Computed values

Within r2SCAN meta-GGA, AsBi2In5P2 [#160] is found to have a computed band gap of 0.0 eV.
Within r2SCAN meta-GGA, Ge2LaOs2Si4Y [#38] is found to have a lowest optical phonon at the zone centre (negative if imaginary) of 89.92 cm⁻¹.
Ba3MoO6 [#12] was studied in r2SCAN meta-GGA, where its formation energy equals -2.8 eV per atom.
Within r2SCAN meta-GGA, ordered Ga0.4In0.6As0.6Sb0.4 [#44] is found to have a lowest optical phonon at the zone centre (negative if imaginary) of 33.78 cm⁻¹.
Within CAM-B3LYP, CsFH [#12] (+0.75% uniaxial deformation along [100]) is found to have a computed band gap of 10.3 eV.
Ag2BrH6IP2 [#6] was studied in DFT (PBEsol) (remark: without LO-TO splitting), where its highest zone-center phonon equals 2364 cm⁻¹.
Within DFT (PBEsol), GaInPdRu [#47] is found to have a phonon-limited resistivity at 300 K of 18 μΩ cm.
Within r2SCAN meta-GGA, MgPdTe [#216] is found to have a density of states within about 0.2 eV of the Fermi level of 0.044 states/eV per atom.
Within HSE06 hybrid DFT, HgLaSi [#194] is found to have an elastic constant C33 of 113.8 GPa, an elastic constant C44 of 54.59 GPa, a Poisson's ratio (Hill average) of 0.223, a longitudinal speed of sound in a polycrystal of 4.299 km/s, a transverse speed of sound in a polycrystal of 2.568 km/s and an elastic Debye temperature of 290.5 K.
Within DFT-LDA, ordered ScAgAl0.25In0.75 [#44] (remark: doubtful: it includes the strain energy of another functional's geometry) is found to have a formation energy of -0.4 eV per atom.
Within r2SCAN meta-GGA, Ag4InSn [#123] is found to have a computed band gap of 0.0 eV.
Bi2S2BrI [Pmm2] was studied in rVV10 (remark: doubtful: it relaxed to a cell whose proportions differ from the given one's by over 8%), where its volume equals 33 Å³ per atom.
Pb3S4SeSn2 [#160] ((0001)-plane biaxial strain: +1.6%) was studied in PET-OMAD-S (machine-learned potential), where its volume equals 26 Å³ per atom.
H4NaSc [#63] was studied in r2SCAN meta-GGA, where its formation energy equals -0.3 eV per atom.
MgCu2SnSe4 [P-42m] was studied in r2SCAN meta-GGA, where its lowest optical phonon at the zone centre (negative if imaginary) equals 50.45 cm⁻¹, its mean lattice thermal conductivity at 300 K equals 5.167 W/(m K), its lattice thermal conductivity across the c axis at 300 K equals 5.352 W/(m K), its lattice thermal conductivity along the c axis at 300 K equals 4.795 W/(m K) and its mean lattice thermal conductivity at 300 K with a single isotope of each element equals 5.238 W/(m K).
HfO4W [#109] was studied in HSE06 hybrid DFT (remark: doubtful), where its computed smallest direct gap equals 0.887 eV.
GeSe2 [P3121] was studied in r2SCAN meta-GGA, where its computed band gap equals 1.5 eV. Measurements on GeSe2 (amorphous) find an optical gap of 2.2 eV (optical absorption).
chalcopyrite magnesium germanium diarsenide was studied in r2SCAN meta-GGA, where its density equals 4.154 g/cm³, its mean distance to the nearest neighbour equals 2.482 Å, its lattice constant a equals 5.962 Å, its lattice constant c equals 11.10 Å and its mean distance from As to its 4 nearest neighbours equals 2.527 Å.
Within r2SCAN meta-GGA, Fe2GaV [#123] (at the lattice parameters of VGaRu2) (remark: doubtful) is found to have a computed band gap of 0.0 eV.
barium tin tetrafluoride (BaSnF4) [#38] was studied in SG4, where its formation energy equals -3.0 eV per atom.
Within PBEsol+DMFT, NiRhSc2 [#123] is found to have a largest lasting moment of a d shell in the paramagnet of 0.071 μB, a largest instantaneous moment of a d shell of 1.178 μB and a mass enhancement of the quasiparticles of 1.112.
Within r2SCAN+D4, H2SSeSr [#156] is found to have an energy of mixing from SrH2S2 and SrH2Se2 in the P-3m1 structure of 1.240 meV/atom.
CaCu2SiO4 [I-42m] was studied in DFT (PBEsol) (remark: without LO-TO splitting), where its highest zone-center phonon equals 862 cm⁻¹.
Within DFT (PBEsol), K2AgAuTe2 [P-6m2] is found to have a volume of 31 Å³ per atom.